Relaxed structures from a DFT study of gaseous Fe(CO)(NO)2; name: carbonyldinitrosyliron

They can include metastable forms and fragments. An ion may have rearranged or come apart. Learned potentials proposed many of the starting structures.

The anion of Fe(CO)(NO)2 (1 C, 1 Fe, 2 N and 3 O atoms, charge -1, doublet), relaxed in ωB97X-D3(BJ):
7
pbc="F F F"
Fe 0.032 -0.068 0.102
C -0.39 0.967 -1.378
O -0.657 1.614 -2.306
N -1.226 -0.142 1.306
O -2.055 -0.237 2.165
N 1.611 -0.801 0.046
O 2.684 -1.334 0.064
